Q: What does LAK ΔSCF on r2SCAN geometries give for a Zn atom (with a share of the trapped electrons; neighbours O at 2.00, 2.18 and 2.30 Å; nearest metal Zn at 2.44 Å; 2.8 Å from the defect) at an O vacancy holding one H (charge -1; as H on metal; the missing O was bonded to 1 Ga and 3 Zn; nearest metals Ga at 1.8 Å, Zn at 2.1 Å, Zn at 2.2 Å, Zn at 2.8 Å and Zn at 3.2 Å) in amorphous gallium-zinc oxide (1:2 Ga:Zn) (remark: not checked against measurements; a learned potential made the glass; metals trap two of the electrons, and in HSE06 such forms are almost never as stable as charge +1; without the cell's charged background, about 0.2 eV higher per unit of positive charge)?
A: The EB(Zn 2p) − ⟨EB(Zn 2p, defect-free film)⟩ is 0.32 eV.

Q: What does PBEsol ΔSCF on r2SCAN geometries give for a defect pair of interstitial hydrogen and a zinc substitutional on gallium in GaAs (charge 0, atom: Zn with 1 H at 1.87 Å and 3 As at 2.38 to 2.39 Å, part of the defect) (remark: such values missed their lab check, which had only other elements; one k-point can split like atoms by about 0.3 eV)?
A: The Zn 2p core-level binding energy shift relative to substitutional Zn on the Ga site in charge state -1 is 0.70 eV.

Task: estimate the HSE06 ΔSCF on r2SCAN geometries result for a Zn atom (neighbours O at 1.94, 1.96, 1.98 and 2.01 Å; nearest metal Zn at 2.77 Å) in amorphous In-Ga-Zn oxide (In:Ga:Zn = 2:1:1) (defect-free, quenched sample 8) (remark: not checked against measurements; a learned potential made the glass).
Answer: EB(Zn 2p) − ⟨EB(Zn 2p, defect-free film)⟩ -0.34 eV

Q: What does r2SCAN ΔSCF on HSE06 geometries give for a Zn atom (bonded to 4 O at 1.91 to 2.17 Å; 2.3 Å from the defect's centre; 0.2 Å into the amorphous HfO2 from the interface) at interstitial H (charge +1; 1.0 Å into the amorphous InGaZnO4 from the interface) in a stack of bilayer of a-HfO2 on top of a-InGaZnO4 (remark: atoms' shifts narrowly missed their lab check; one small model of the interface; the band offset between the layers probably has the wrong sign)?
A: The Zn 2p XPS peak shift toward higher binding energy from the average position inside the amorphous InGaZnO4 before the defect is introduced is -0.29 eV.

Task: estimate the r2SCAN ΔSCF result for a Zn atom (with a share of the trapped electrons; neighbours O at 1.95, 2.01 and 2.05 Å; nearest metal In at 2.56 Å; 4.64 Å from the defect) at interstitial H (charge -1; as a hydroxyl; nearest metals Zn at 2.5 Å, Zn at 2.7 Å, In at 2.8 Å, Zn at 2.8 Å and In at 3.1 Å) in amorphous In-Zn oxide (In:Zn = 1:2) (remark: not checked against measurements; a learned potential made the glass; it may ionize in a larger cell; metals trap two of the electrons, and in HSE06 such forms are almost never as stable as charge +1; includes a lasting rearrangement of the glass; without the cell's charged background, about 0.2 eV higher per unit of positive charge).
Answer: EB(Zn 2p) − ⟨EB(Zn 2p, defect-free film)⟩ 0.12 eV

Q: What does LAK ΔSCF on r2SCAN geometries give for a Zn atom (with a share of the trapped electrons; neighbours O at 1.96, 2.08 and 2.09 Å; nearest metal Zn at 2.39 Å; 1.78 Å from the defect) at an O vacancy holding one H (charge -1; as H on metal; the missing O was bonded to 1 Ga and 3 Zn; nearest metals Zn at 1.7 Å, Ga at 1.7 Å, Zn at 1.8 Å, Zn at 2.1 Å and Zn at 3.7 Å) in amorphous gallium-zinc oxide (1:1 Ga:Zn) (remark: not checked against measurements; a learned potential made the glass; it may ionize in a larger cell; metals trap two of the electrons; without the cell's charged background, about 0.2 eV higher per unit of positive charge)?
A: The EB(Zn 2p) − ⟨EB(Zn 2p, defect-free film)⟩ is -0.72 eV.

Q: What does HSE06 ΔSCF on r2SCAN geometries give for a defect pair of a zinc substitutional on gallium and a silicon substitutional on gallium in GaN (charge 0, atom: Zn with 4 N at 2.00 to 2.10 Å, part of the defect) (remark: such values missed their lab check, which had only other elements)?
A: The Zn 2p core-level binding energy shift relative to substitutional Zn on the Ga site in charge state -1 is 0.57 eV.

Q: What does LAK ΔSCF on r2SCAN geometries give for a Zn atom (with a share of the trapped electrons; neighbours O at 1.95, 1.99 and 2.04 Å; nearest metal Zn at 2.41 Å; 1.83 Å from the defect) at an O vacancy holding one H (charge -1; as H on metal; the missing O was bonded to 4 Zn; nearest metals Zn at 1.6 Å, Zn at 1.8 Å, Zn at 1.8 Å, Zn at 2.5 Å and Zn at 3.4 Å) in amorphous gallium-zinc oxide (1:5 Ga:Zn) (remark: not checked against measurements; a learned potential made the glass; metals trap two of the electrons, and in HSE06 such forms are almost never as stable as charge +1; without the cell's charged background, about 0.2 eV higher per unit of positive charge)?
A: The EB(Zn 2p) − ⟨EB(Zn 2p, defect-free film)⟩ is -0.24 eV.

Q: What does HSE06 ΔSCF on r2SCAN geometries give for Zn on In's site next to Zr on In's site in bixbyite In2O3 (Ia-3) (charge 0, on the In site with 6 O at 2.18 Å and the In site with 6 O at 2.13 to 2.23 Å, atom: Zn with 6 O at 2.10 to 2.33 Å, part of the defect) (remark: such values missed their lab check, which had only other elements)?
A: The Zn 2p core-level binding energy shift relative to substitutional Zn on the In site in charge state -1 is 0.52 eV.

Task: estimate the r2SCAN ΔSCF result for a Zn atom (with a share of the trapped electrons; neighbours O at 1.93, 2.02 and 2.14 Å; nearest metal Zn at 2.36 Å; 4.3 Å from the defect) at interstitial H (charge -1; as a hydroxyl; nearest metals Zn at 2.3 Å, In at 2.5 Å, Ga at 2.8 Å, In at 3.0 Å and Zn at 3.2 Å) in a-In–Ga–Zn–O with cation ratio In:Ga:Zn = 5:1:6 (remark: not checked against measurements; a learned potential made the glass; it may ionize in a larger cell; metals trap two of the electrons, and in HSE06 such forms are almost never as stable as charge +1; includes a lasting rearrangement of the glass; without the cell's charged background, about 0.2 eV higher per unit of positive charge).
Answer: EB(Zn 2p) − ⟨EB(Zn 2p, defect-free film)⟩ -0.20 eV

Q: What does LAK ΔSCF on r2SCAN geometries give for the metal atom (of those within 4 Å) whose 1s level changes most at an O vacancy (charge +2) in a-In–Ga–Zn–O with cation ratio In:Ga:Zn = 2:1:2 (remark: not checked against measurements; a learned potential made the glass; without the cell's charged background, about 0.2 eV higher per unit of positive charge; some sites include a lasting rearrangement of the glass)?
A: The avg. ΔBE(Zn 2p) (3 sites bonded to 3 O, vs. mean Zn BE of the defect-free film) is 0.92 eV and the avg. ΔBE(Zn 2p) (9 sites bonded to 4 O, vs. mean Zn BE of the defect-free film) is 0.08 eV.

Task: estimate the r2SCAN ΔSCF result for a Zn atom (with a share of the trapped electrons; neighbours O at 2.02, 2.04 and 2.08 Å; nearest metal Ga at 2.56 Å; 1.73 Å from the defect) at an O vacancy (charge 0; the missing O was bonded to 1 Ga and 2 Zn; nearest metals Ga at 1.5 Å, Zn at 1.7 Å, Zn at 2.2 Å, Zn at 3.1 Å and Zn at 3.2 Å) in a-In–Ga–Zn–O with cation ratio In:Ga:Zn = 1:1:4 (remark: not checked against measurements; a learned potential made the glass).
Answer: EB(Zn 2p) − ⟨EB(Zn 2p, defect-free film)⟩ 0.15 eV

Task: estimate the LAK ΔSCF on r2SCAN geometries result for a Zn atom (neighbours O at 1.94, 1.94 and 2.06 Å; H at 1.58 Å; nearest metal Zn at 2.87 Å; 1.58 Å from the defect) at interstitial H (charge -1; as H on metal; nearest metals Zn at 1.6 Å, In at 2.0 Å, Zn at 2.7 Å, Zn at 2.8 Å and Zn at 3.1 Å) in a-In–Ga–Zn–O with cation ratio In:Ga:Zn = 4:2:3 (remark: not checked against measurements; a learned potential made the glass; usually not the lowest form at this charge; includes a lasting rearrangement of the glass; without the cell's charged background, about 0.2 eV higher per unit of positive charge).
Answer: EB(Zn 2p) − ⟨EB(Zn 2p, defect-free film)⟩ 0.07 eV

Q: What does LAK ΔSCF on r2SCAN geometries give for a Zn atom (neighbours O at 1.89, 1.96, 1.96 and 1.99 Å; nearest metal Ga at 2.83 Å) in amorphous gallium-zinc oxide (2:1 Ga:Zn) (pristine, quenched model 6) (remark: not checked against measurements; a learned potential made the glass)?
A: The EB(Zn 2p) − ⟨EB(Zn 2p, defect-free film)⟩ is -0.14 eV.

Q: What does r2SCAN ΔSCF on HSE06 geometries give for a Zn atom (bonded to 4 O at 1.95 to 2.06 Å; 2.6 Å from the defect's centre; 1.8 Å into the amorphous InGaZn4O7 from the interface) at an O vacancy (charge +2; 0.6 Å into the amorphous InGaZn4O7 from the interface) in a stack of bilayer of a-HfO2 on top of a-InGaZn4O7 (remark: atoms' shifts narrowly missed their lab check; one small model of the interface; includes a wider rearrangement of the stack)?
A: The XPS binding-energy shift of Zn 2p from the same atom's defect-free value is 0.29 eV.

Q: What does LAK ΔSCF on r2SCAN geometries give for a Zn atom (neighbours O at 1.98, 2.02 and 2.05 Å; H at 1.63 Å; nearest metal Ga at 2.90 Å; 1.63 Å from the defect) at interstitial H (charge -1; as H on metal; nearest metals Zn at 1.6 Å, Ga at 1.8 Å, In at 3.1 Å, In at 3.3 Å and In at 3.3 Å) in a-In–Ga–Zn–O with cation ratio In:Ga:Zn = 3:1:1 (remark: not checked against measurements; a learned potential made the glass; usually not the lowest form at this charge; without the cell's charged background, about 0.2 eV higher per unit of positive charge)?
A: The EB(Zn 2p) − ⟨EB(Zn 2p, defect-free film)⟩ is 0.01 eV.